Simulation summary

| Formula | Symmetry | Functional | Result |
|---|---|---|---|
| tetragonal InPtRh<sub>2</sub> | I4/mmm | r²SCAN | imaginary part of the interband dielectric function at 0.5 eV 78; imaginary part of the interband dielectric function at 0.75 eV 58; imaginary part of the interband dielectric function at 1 eV 54; imaginary part of the interband dielectric function at 1.25 eV 44; imaginary part of the interband dielectric function at 1.5 eV 38; imaginary part of the interband dielectric function at 2 eV 31 |
| rhombohedral Br<sub>8</sub>Rb<sub>3</sub>SrTl<sub>3</sub> | R-3m | r²SCAN+rVV10 | energy above the convex hull 40 meV/atom; cohesive energy 3.19 eV atom⁻¹; D<sub>calc</sub> 4.39 g/cc; formation energy per atom including spin-orbit coupling -1.592 eV atom⁻¹ |
| orthorhombic Ca<sub>3</sub>Mg<sub>5</sub> | Cmmm | r²SCAN | closest Mg–Mg contact distance 3.27 angstrom; shortest Ca–Mg distance 3.29 angstrom |
| tetragonal Cl<sub>2</sub>F<sub>5</sub>K<sub>3</sub>Mn<sub>2</sub> | I4/mmm | r²SCAN+U | formation energy -2.75 eV atom⁻¹ |
| tetragonal AlMoPt<sub>6</sub> | P4/mmm | r²SCAN | Mo-projected spin moment magnitude from a calculation with spin-orbit coupling 0.94 μB; total spin magnetization with SOC 1.19 μB per formula unit |
| tetragonal MoN<sub>4</sub>Rb<sub>2</sub>W | I-4 | r²SCAN | volume per atom 19.4 Å3/atom |
| TaFe9Al2 | P4/mmm | r²SCAN | DOS at E<sub>F</sub> with SOC 0.39 per eV per atom; SOC-corrected cohesive energy 4.76 eV atom⁻¹ |
| YNi4B2 | P42/mnm | r²SCAN | unscreened intraband plasma energy 3.95 eV; lowest unscreened intraband plasma energy over electric-field directions 2.71 eV; lowest plasmon frequency 17.17 eV; localized surface plasmon resonance quality factor −ε<sub>1</sub>/ε<sub>2</sub> at 633 nm 0.35; solar-weighted absorptance of an optically thick sample 36 %; T<sub>lum</sub> (film thickness 10 nm) 23 % |